Simulation summary

a-InGaZnO4 (cooling rate 270 K/ps), O atom (neighbours Ga at 1.86 Å (which has 4 O), In at 2.11 Å (3 O), In at 2.22 Å (5 O); 4.03 Å from the defect) at an O vacancy holding one H (charge 0; as H on metal; the missing O was bonded to 2 In and 1 Ga; nearest metals In at 2.0 Å, In at 2.1 Å, Ga at 2.2 Å, Ga at 3.4 Å and In at 3.5 Å); LAK on r²SCAN geometries (remark: not checked against measurements; a learned potential made the glass; the structure isn't a minimum in HSE06; this form is never the stable one in HSE06); isotropic ¹⁷O hyperfine coupling -34.3 MHz; principal ¹⁷O hyperfine value (smallest in size) -25.3 MHz; principal ¹⁷O hyperfine value (middle in size) -25.6 MHz; principal ¹⁷O hyperfine value (largest in size) -52.1 MHz